First-principles data

LDA predicts that a rhombohedral Bi(0001) slab (R$\bar{3}$m) (slab thickness = 15.3 Å) has a surface energy of 0.37 J/m². As measured, Bi (phase not stated) has a mean surface energy of 0.55 J/m² (523 K).
PBEsol gives an Al$_3$PAs$_2$(100) slab (I$\bar{4}$m2) (slab thickness = 9.9 Å) a surface energy of 0.87 J/m².
PW91 predicts that the (101) surface of CoNiSi4 (P4/mmm) (6.2 Å film) (remark: doubtful: it includes the strain energy of another functional's geometry) has a surface energy of 1.21 J/m².
WC gives a WTiO$_4$(100) slab (I$\bar{4}$m2) (slab thickness = 7.7 Å) a surface energy of 1.09 J/m².
PBEsol predicts that a ScVGe$_2$Si$_2$(010) slab (Amm2) (slab thickness = 7.3 Å) has a surface energy of 1.62 J/m².
revPBE gives a TiMoCo$_2$Si$_2$(100) slab (Pmn2$_1$) (slab thickness = 7.2 Å) (remark: doubtful: it includes the strain energy of another functional's geometry) a surface energy of 2.89 J/m².
PBE predicts that the (010) surface of HgZn3S4 (Cm) (7.9 Å film) has a surface energy of 0.25 J/m².
LDA gives the (11-20) surface of AlGa2As3 (P3m1) (8.0 Å film) (remark: doubtful: it includes the strain energy of another functional's geometry) a surface energy of 0.84 J/m².
PBE gives a TiTaAl$_4$(010) slab (Amm2) (slab thickness = 5.8 Å) (remark: doubtful: it includes the strain energy of another functional's geometry) a surface energy of 1.76 J/m².
LDA gives a CoB(001) slab (Pnma) (slab thickness = 3.9 Å) (remark: doubtful: it includes the strain energy of another functional's geometry) a surface energy of 3.69 J/m².
PBEsol+D3(BJ) predicts that the (110) surface of MgO (Fm-3m) (13.5 Å film) (remark: doubtful: it includes the strain energy of another functional's geometry) has a surface energy of 2.83 J/m². In the lab, MgO (Fm-3m) shows a mean surface energy of 1.2 J/m² (approximate).
PET-OMat-S (machine-learned potential) gives the (110) surface of TiTaGe2Si2 (F222) (4.2 Å film) a surface energy of 1.20 J/m².
PET-OMat-S (machine-learned potential) predicts that a C54 TiSi$_2$(001) slab (slab thickness = 6.4 Å) has a surface energy of 1.72 J/m².
PBEsol predicts that a PtCoOSe(11$\bar{2}$0) slab (R3m) (slab thickness = 4.6 Å) has a surface energy of 0.83 J/m².
LDA predicts that a GeTiO$_4$(100) slab (Cmmm) (slab thickness = 9.6 Å) (remark: doubtful: it includes the strain energy of another functional's geometry) has a surface energy of 0.96 J/m².
PBEsol predicts that a Ti$_2$NbAl$_3$(10$\bar{1}$0) slab (P$\bar{3}$m1) (slab thickness = 7.8 Å) has a surface energy of 2.05 J/m².